DFT results

Compound	Symmetry	System	Method	Result
intermetallic Pt3Zn3Sn2	R3m	-	PET-OMAD-S (machine-learned potential)	minimum optical phonon frequency ω_min at the Γ point (imaginary modes negative) 16.76 cm⁻¹
ordered LiCl0.5I0.5	P3m1	-	GGA-PBEsol	minimum optical phonon frequency ω_min at the Γ point (imaginary modes negative) 53.93 cm⁻¹
ordered Mg0.5Zn0.5O	R-3m	-	PET-OMAD-S (machine-learned potential)	minimum optical phonon frequency ω_min at the Γ point (imaginary modes negative) 174.3 cm⁻¹
B2NP	P3m1	(11-20) biaxial strain, ε = +2%	GGA-PBE	minimum optical phonon frequency ω_min at the Γ point (imaginary modes negative) 281.5 cm⁻¹
In2Ga2AlSb5	R3m	-0.75% biaxial strain in the (0001) plane	MACE-MPA-0+D3(BJ) (machine-learned potential)	minimum optical phonon frequency ω_min at the Γ point (imaginary modes negative) 25.97 cm⁻¹
cubic perovskite O3PbZr	-	-	LAK	minimum optical phonon frequency ω_min at the Γ point (imaginary modes negative) -129.9 cm⁻¹
MoSSe	-	nanosheet, ε_biax = +4.8% in plane	GGA-PBEsol	minimum optical phonon frequency ω_min at the Γ point (imaginary modes negative) 111.5 cm⁻¹
magnesium copper phosphide (MgCuP)	Pnma	(100) biaxial strain, ε = +1%	GGA-PBEsol	minimum optical phonon frequency ω_min at the Γ point (imaginary modes negative) 65.74 cm⁻¹
2H-Se2W	P6_3/mmc	under 3 GPa pressure	PET-OMAD-S+D3(BJ) (machine-learned potential)	minimum optical phonon frequency ω_min at the Γ point (imaginary modes negative) 35.81 cm⁻¹
BaNiOSe	Cmcm	-	PET-OMat-S (machine-learned potential)	minimum optical phonon frequency ω_min at the Γ point (imaginary modes negative) 53.68 cm⁻¹
ordered Ca0.5Sr0.5ZrO3	Cmmm	-	rigid-ion Morse (force field)	minimum optical phonon frequency ω_min at the Γ point (imaginary modes negative) -45.34 cm⁻¹
SnF2	Fm-3m	on the lattice of PbF2	LDA	minimum optical phonon frequency ω_min at the Γ point (imaginary modes negative) -60.05 cm⁻¹; average high-frequency dielectric constant 3.853; directionally averaged long-wavelength refractive index 1.963; ne − no 0.000
I2PPbY	P-6m2	-	PBE+D3(BJ)	minimum optical phonon frequency ω_min at the Γ point (imaginary modes negative) -95.27 cm⁻¹
cubic Ge2In2O7	-	under 2 GPa pressure	GGA-PBEsol	minimum optical phonon frequency ω_min at the Γ point (imaginary modes negative) 61.59 cm⁻¹; average high-frequency dielectric constant 4.712; directionally averaged long-wavelength refractive index 2.171; ne − no 0.000
ordered GaP0.6As0.4	R3m	-	GFN1-xTB (tight binding)	minimum optical phonon frequency ω_min at the Γ point (imaginary modes negative) 42.08 cm⁻¹
zirconium cobalt antimonide (ZrCoSb)	F-43m	fixed ZrCoBi cell	PET-OMat-S (machine-learned potential)	minimum optical phonon frequency ω_min at the Γ point (imaginary modes negative) 176.7 cm⁻¹
magnesium zinc telluride (MgZn2Te3)	P6_3mc	-	MACE-MPA-0 (machine-learned potential)	minimum optical phonon frequency ω_min at the Γ point (imaginary modes negative) 22.30 cm⁻¹
YSc2InN4	P2/m	+1.5% shear strain between [100] and [010]	GGA-PBEsol	minimum optical phonon frequency ω_min at the Γ point (imaginary modes negative) 113.7 cm⁻¹
thallium lead iodide (TlPbI3)	Pm-3m	-	PET-MAD-S 1.6 (machine-learned potential)	minimum optical phonon frequency ω_min at the Γ point (imaginary modes negative) -40.69 cm⁻¹
Cu2FN	P-4m2	-	GGA-PBE	minimum optical phonon frequency ω_min at the Γ point (imaginary modes negative) 80.55 cm⁻¹
ruthenium iron silicide (RuFeSi4)	R-3m	-	PET-OMat-S (machine-learned potential)	minimum optical phonon frequency ω_min at the Γ point (imaginary modes negative) 117.1 cm⁻¹
ordered CdSe0.5Te0.5	P4/mmm	-	MACE-MPA-0 (machine-learned potential)	minimum optical phonon frequency ω_min at the Γ point (imaginary modes negative) -32.25 cm⁻¹
hexagonal K3Sb	-	(0001) biaxial strain, ε = +1%	GGA-PBEsol	minimum optical phonon frequency ω_min at the Γ point (imaginary modes negative) 36.30 cm⁻¹
GaAlAsSb	P3m1	+1.6% biaxial strain in the (0001) plane, other dimensions held	GGA-PBE	minimum optical phonon frequency ω_min at the Γ point (imaginary modes negative) 54.65 cm⁻¹